Ba3TiP3 [Cmce, no. 64] was studied in r2SCAN+rVV10, where its mean Ba Bader volume equals 29.7 Å³, its mean Ti Bader volume equals 11.3 Å³ and its mean P Bader volume equals 37.9 Å³.
Within DFT (r2SCAN), Np3Se4 [I-43d] is found to have a mean Np Bader volume of 21.7 Å³ and a mean Se Bader volume of 27.6 Å³.
Within r2SCAN+rVV10, C11H9Cl2N3O [P-1, no. 2] is found to have a mean C Bader volume of 9.1 Å³, a mean H Bader volume of 6.6 Å³, a mean O Bader volume of 18.8 Å³, a mean N Bader volume of 13.4 Å³ and a mean Cl Bader volume of 30.1 Å³.
Within r2SCAN+rVV10, Rb3Bi2InS6 [C2/m, no. 12] is found to have a mean Rb Bader volume of 27.3 Å³, a mean Bi Bader volume of 22.3 Å³, a mean In Bader volume of 15.8 Å³ and a mean S Bader volume of 30.9 Å³.
La3PuO7 [Cmcm] was studied in r2SCAN+U, where its mean La Bader volume equals 18.8 Å³, its mean Pu Bader volume equals 15.2 Å³ and its mean O Bader volume equals 15.1 Å³.
Within r2SCAN+rVV10, CuInSnSe4 [Imma, no. 74] is found to have a mean Cu Bader volume of 16.0 Å³, a mean In Bader volume of 16.3 Å³, a mean Sn Bader volume of 17.1 Å³ and a mean Se Bader volume of 29.4 Å³.
Ni9Sn2Te [P4/mmm, no. 123] was studied in DFT (r2SCAN), where its mean Ni Bader volume equals 11.6 Å³, its mean Sn Bader volume equals 14.9 Å³ and its mean Te Bader volume equals 17.5 Å³.
Ti2TaNi9 [P4/mmm] was studied in DFT (r2SCAN), where its mean Ti Bader volume equals 8.9 Å³, its mean Ta Bader volume equals 12.3 Å³ and its mean Ni Bader volume equals 12.2 Å³.
Within DFT (r2SCAN), MoCoIr2 [Cmcm] is found to have a mean Mo Bader volume of 11.9 Å³, a mean Co Bader volume of 10.0 Å³ and a mean Ir Bader volume of 16.3 Å³.
VW3Mo6 [P21/m, no. 11] was studied in DFT (r2SCAN), where its mean V Bader volume equals 10.8 Å³, its mean W Bader volume equals 16.6 Å³ and its mean Mo Bader volume equals 15.7 Å³.
BaInCrF6 [P3m1, no. 156] was studied in r2SCAN+U, where its mean Ba Bader volume equals 23.3 Å³, its mean In Bader volume equals 23.1 Å³, its mean Cr Bader volume equals 7.5 Å³ and its mean F Bader volume equals 13.3 Å³.
MgRh4Si6 [I-42m, no. 121] was studied in DFT (r2SCAN), where its mean Mg Bader volume equals 6.1 Å³, its mean Rh Bader volume equals 20.1 Å³ and its mean Si Bader volume equals 14.3 Å³.
Within r2SCAN+rVV10, C10H11NTe [P-1, no. 2] is found to have a mean C Bader volume of 11.9 Å³, a mean H Bader volume of 6.6 Å³, a mean N Bader volume of 10.5 Å³ and a mean Te Bader volume of 36.3 Å³.
YRu2Al10 [Cmcm, no. 63] was studied in DFT (r2SCAN), where its mean Y Bader volume equals 15.7 Å³, its mean Ru Bader volume equals 37.8 Å³ and its mean Al Bader volume equals 11.8 Å³.
Rb3Nd2SmO6 [C2/m, no. 12] was studied in DFT (r2SCAN), where its mean Rb Bader volume equals 24.3 Å³, its mean Nd Bader volume equals 17.3 Å³, its mean Sm Bader volume equals 16.1 Å³ and its mean O Bader volume equals 16.7 Å³.
Tl2TeBr6 [P4/mnc, no. 128] was studied in r2SCAN+rVV10, where its mean Tl Bader volume equals 32.5 Å³, its mean Te Bader volume equals 19.2 Å³ and its mean Br Bader volume equals 34.5 Å³.
Within DFT (r2SCAN), SrLaPdGe2 [C2/m, no. 12] is found to have a mean Sr Bader volume of 20.1 Å³, a mean La Bader volume of 23.4 Å³, a mean Pd Bader volume of 24.8 Å³ and a mean Ge Bader volume of 28.2 Å³.
Ru4RhPt4 [I4/mmm] was studied in DFT (r2SCAN), where its mean Ru Bader volume equals 13.0 Å³, its mean Rh Bader volume equals 13.9 Å³ and its mean Pt Bader volume equals 15.7 Å³.
Y3Sc2Sn3 [P63/mcm] was studied in DFT (r2SCAN), where its mean Y Bader volume equals 19.8 Å³, its mean Sc Bader volume equals 13.6 Å³ and its mean Sn Bader volume equals 40.0 Å³.
LaNiPdSb2 [P4/nmm, no. 129] was studied in DFT (r2SCAN), where its mean La Bader volume equals 23.1 Å³, its mean Ni Bader volume equals 15.5 Å³, its mean Pd Bader volume equals 21.4 Å³ and its mean Sb Bader volume equals 24.4 Å³.
Within r2SCAN+rVV10, ordered CsI0.625Br0.375 [R-3m, no. 166] is found to have a mean Cs Bader volume of 41.9 Å³, a mean I Bader volume of 63.1 Å³ and a mean Br Bader volume of 50.3 Å³.
Within DFT (r2SCAN), Ta5AlSi2 [I4/mcm, no. 140] is found to have a mean Ta Bader volume of 16.7 Å³, a mean Al Bader volume of 13.7 Å³ and a mean Si Bader volume of 16.1 Å³.
LaCuSi [P63/mmc, no. 194] was studied in DFT (r2SCAN), where its mean La Bader volume equals 22.3 Å³, its mean Cu Bader volume equals 17.8 Å³ and its mean Si Bader volume equals 24.4 Å³.
ZrTiGe [P-62m, no. 189] was studied in DFT (r2SCAN), where its mean Zr Bader volume equals 16.5 Å³, its mean Ti Bader volume equals 12.9 Å³ and its mean Ge Bader volume equals 24.9 Å³.
C9H13N3O5 [P21, no. 4] was studied in r2SCAN+rVV10, where its mean C Bader volume equals 6.8 Å³, its mean H Bader volume equals 5.2 Å³, its mean O Bader volume equals 14.6 Å³ and its mean N Bader volume equals 12.5 Å³.
C12H8I4N2O2Ru [P-1, no. 2] was studied in r2SCAN+rVV10, where its mean N Bader volume equals 12.0 Å³, its mean H Bader volume equals 6.6 Å³, its mean Ru Bader volume equals 13.8 Å³, its mean C Bader volume equals 10.4 Å³, its mean O Bader volume equals 21.0 Å³ and its mean I Bader volume equals 47.4 Å³.
Within DFT (r2SCAN), YScPdPt [Amm2, no. 38] is found to have a mean Y Bader volume of 14.8 Å³, a mean Sc Bader volume of 11.8 Å³, a mean Pd Bader volume of 26.1 Å³ and a mean Pt Bader volume of 29.1 Å³.
Within r2SCAN+rVV10, RbMnUS3 [Cmcm] is found to have a mean Rb Bader volume of 27.5 Å³, a mean Mn Bader volume of 13.2 Å³, a mean U Bader volume of 20.3 Å³ and a mean S Bader volume of 31.3 Å³.
LaAgGaAl2 [Imm2] was studied in DFT (r2SCAN), where its mean La Bader volume equals 23.3 Å³, its mean Ag Bader volume equals 24.2 Å³, its mean Ga Bader volume equals 24.9 Å³ and its mean Al Bader volume equals 15.7 Å³.
Within r2SCAN+rVV10, C21H14IN [P-1, no. 2] is found to have a mean C Bader volume of 10.8 Å³, a mean H Bader volume of 6.4 Å³, a mean N Bader volume of 22.2 Å³ and a mean I Bader volume of 46.3 Å³.
Within r2SCAN+rVV10, La4PTe3 [Cmmm, no. 65] is found to have a mean La Bader volume of 24.2 Å³, a mean P Bader volume of 33.9 Å³ and a mean Te Bader volume of 42.4 Å³.
Li3BN2 [P21/c] was studied in DFT (r2SCAN), where its mean Li Bader volume equals 3.2 Å³, its mean B Bader volume equals 3.3 Å³ and its mean N Bader volume equals 21.4 Å³.